Calculated properties

Q: What does r2SCAN give for γ-VH2?
A: The density of states within about 0.4 eV of the Fermi level is 0.499 states/eV per atom.

Q: What does r2SCAN give for a neutral vacant Hf site (Va_Hf) (site 2 of 2) in trigonal TiHf2C3 (P-3m1) (48-site supercell)?
A: The density of states within about 0.4 eV of the Fermi level is 0.241 states/eV per atom.